Computed values

When HBr adsorbed on the bare a-InGaZnO4 surface (a = amorphous) (coverage 0.86 per nm², reacted: split into Br (on Zn) and H (on O), 1 Br-H bond opened) is calculated with RPBE-D3//r2SCAN+rVV10 (remark: not checked against measurements; one small patch, and a learned potential made the glass), the reactive adsorption energy relative to the gas-phase molecule (negative = exothermic) is -2.40 eV.
We ran vdW-DF2 on H2O2 on NH-terminated TiN(111), with 1 ML NH in the next-layer N sites (coverage 1.08 per nm², reacted: split into O (on Ti) and OH2 (unbound), 1 O-O and 1 O-H bonds opened and 1 O-H bond formed) (remark: not checked against measurements; an idealized termination; other products may be lower) and found that its reactive adsorption energy relative to the gas-phase molecule (negative = exothermic) is -4.67 eV.